DFT results

[r²SCAN+rVV10] Ba3SrS4 (P4/mmm), (001) surface, ending in SrS over BaS, from the bulk band edges: electron affinity χ = 2.59 eV
[HSE06 hybrid DFT] (010) olivine-type SnCa2S4 surface, terminated by half a plane of Ca over S, from the bulk band edges: electron affinity χ = 2.98 eV
[HSE06 hybrid DFT] (010) beta-bismuth iron oxide surface, terminated by half a plane of BiO over O, from the bulk band edges: electron affinity χ = 2.79 eV
[HSE06 hybrid DFT] (110) cubic Sm3RbF10 surface (#225), terminated by F (out of 5 F) over 2 F, 2 Sm, 4 F (out of 5 F) and Rb2Sm2F6, from the bulk band edges (remark: 4f levels left out): electron affinity χ = -0.10 eV
[HSE06 hybrid DFT] (11-1) monoclinic In2CuAgTe2Se2 surface (#5), terminated by Ag over Te, from the bulk band edges: electron affinity χ = 4.61 eV
[r2SCAN meta-GGA] (10-12) trigonal CaSr2O3 surface (#164), terminated by CaSr2O3 over CaSr2O3, from the bulk band edges: electron affinity χ = 0.22 eV
[r²SCAN+rVV10] (100) orthorhombic ordered Rb0.5Li0.5Br surface (#63), terminated by RbLiBr2 over RbLiBr2, from the bulk band edges: electron affinity χ = 1.60 eV
[HSE06 hybrid DFT] (001) orthorhombic lutetium orthoaluminate surface, terminated by O over 2 O and Lu, from the bulk band edges: electron affinity χ = -0.66 eV